Calculated properties

## ordered In0.8Ga0.2P in Cm, +3% biaxial strain parallel to (010), zero out-of-plane strain
DFT-LDA results
⟨dNN⟩: 2.497 Å
minimum distance from In to its nearest neighbors: 2.551 Å
maximum distance from In to its first-shell neighbors: 2.598 Å

## Ba2TiRuO6 in P4/mmm, same cell size and shape as Sr2TiRuO6
r2SCAN meta-GGA results
calculated VBM–CBM gap: 0.00 eV